First-principles data

We ran DFT (r2SCAN) on Ra2LaIrO6 (space group Fm-3m) and found that its magnitude of the Ir spin magnetic moment with spin-orbit coupling is 0.78 μ_B and its total spin magnetic moment with spin-orbit coupling is 1.81 μB per formula unit.
When BaBiO3 (barium bismuthate) (space group Imma) is calculated with DFT (r2SCAN), the Bi quadrupolar coupling constant CQ (absolute value) is 16.5 MHz and the highest Bi NQR frequency is 2.75 MHz.
We ran r²SCAN+rVV10 shifted to the HSE06 gap on CsAcSe2 (space group R-3m) and found that its optical absorption edge at 1 μm⁻¹ (direct transitions only) is 3.39 eV, its computed onset–gap separation (E_onset − E_gap) is 0.20 eV, its optical absorption edge at 10 μm⁻¹ (direct transitions only) is 3.58 eV, its α_dir(589 nm) is 0.00 per μm and its theoretical maximum power conversion efficiency of a 0.5 μm thick solar cell from direct absorption is 1.6 %.
We ran DFT (r2SCAN) on La2Rh2Si (space group C2/c) and found that its mean Bader effective charge QB of La is 1.34 e, its mean Bader effective charge QB of Rh is -1.21 e and its mean Bader effective charge QB of Si is -0.27 e.
We ran DFT (r2SCAN) on CaScNi2P2 (space group P-3m1) and found that its free-carrier plasma frequency is 3.77 eV, its rms Fermi velocity ⟨v_F²⟩^(1/2) is 5.84 ×10⁵ m/s, its ρ·λ is 21.3 ×10⁻¹⁶ Ω m², its smallest principal plasma frequency is 0.53 eV, its maximum plasma energy ħω_p is 4.60 eV and its ρλ product along the best axis is 14.4 ×10⁻¹⁶ Ω m².
When C2H5KN3O4PS (space group P-1) is calculated with r²SCAN+rVV10, the energy separation ΔE to the next valence band is 0.00 eV.
We ran r²SCAN+rVV10 on AgCu2I4 (space group P-42m) and found that its density of states at the Fermi level with spin-orbit coupling is 0.64 per eV per atom.
We ran DFT (r2SCAN) on LaZr2Zn (space group P4mm) and found that its D(EF) is 1.15 per eV per atom.